substrate-free ZrO₂ film 6 cation layers thick, cut parallel to the (001) plane of the monoclinic P21/c crystal, at -1.5% biaxial strain, bare; HSE06 on r²SCAN+rVV10 geometries (remark: not checked against measurements); surface formation energy (mean of both faces, relative to the equally strained crystal) 1.42 J/m²; energy above the unstrained bulk P21/c phase 398.8 meV per cation; energy of the equally strained parent crystal relative to the unstrained bulk monoclinic (P21/c) phase 14.9 meV per cation; absolute vacuum-level difference between the two surfaces 0.00 eV
a free-standing (011) film of 8 cation layers cut from monoclinic (P21/c) HfO2, with 2 × (O replaced by 2 F) on each face per 37 Å² cell; PBEsol on r²SCAN+rVV10 geometries (remark: not checked against measurements); surface formation energy (mean of both faces, relative to the crystal and free HF and H2O at 0 K) -0.40 J/m²; total energy referenced to the monoclinic (P21/c) bulk crystal and isolated HF and H₂O at T = 0 K -115.7 meV per cation; reaction energy ΔEr of the pristine film with HF, releasing H₂O, per O replaced by 2 F (negative if favourable) -2.364 eV; absolute vacuum-level difference between the two surfaces 0.00 eV
a free-standing (010) film of 6 cation layers cut from polar orthorhombic (Pca21) Hf0.5Zr0.5O2, polar axis c, Hf and Zr in alternate planes, with 1 × (O replaced by 2 F) on each face per 27 Å² cell; PBEsol on r²SCAN+rVV10 geometries (remark: not checked against measurements); surface formation energy (mean of both faces, relative to the crystal and free HF and H2O at 0 K) 0.37 J/m²; total energy referenced to the monoclinic (P21/c) bulk crystal and isolated HF and H₂O at T = 0 K 157.5 meV per cation; E(parent bulk) − E(monoclinic P21/c bulk) 55.2 meV per cation; reaction energy ΔEr of the pristine film with HF, releasing H₂O, per O replaced by 2 F (negative if favourable) -2.379 eV; absolute vacuum-level difference between the two surfaces 0.01 eV